DFT results

According to r²SCAN, Sr$_{2}$TiFeO$_{6}$ in Fm-3m (remark: doubtful: the run may have ended in a false, metastable or unconverged electronic or spin state) has a magnetic moment of 0.25 μB per atom.
At the r²SCAN level, LiMn3Ni4O12 in Im-3 shows a magnetic moment of 0.70 μB per atom.
According to RPBE+U, CoO in P4$_{2}$/mmc has a magnetic moment of 1.49 μB per atom.
At the RPBE level, VPd$_{3}$ in Pm-3m (remark: not the ground state) shows a magnetic moment of 0.33 μB per atom.
According to GGA-PBEsol, MnFePt$_{2}$ in Pmmm (under uniaxial strain of +1.6% in the [010] direction) has a magnetic moment of 0.00 μB per atom.
At the HSE level, Sr$_{3}$ZrTiRuO$_{9}$ in P3m1 (uniaxial ε_[0001] = -2.4%, ε$_{⊥}$ = 0) shows a magnetic moment of 0.13 μB per atom.
According to GGA-PBE, LaFeO3 in Pm-3m (at 3 GPa) has a magnetic moment of 0.53 μB per atom. Measurements on LaFeO3 (orthorhombic perovskite, Pnma) at ambient pressure find a saturation moment per atom of 0.0088 μB (single crystal, in a saturating field, weak ferromagnetic moment of canted antiferromagnet).
According to PBE+U, Ni$_{2}$Te$_{3}$O$_{9}$ in P6$_{3}$/m has a magnetic moment of 0.00 μB per atom.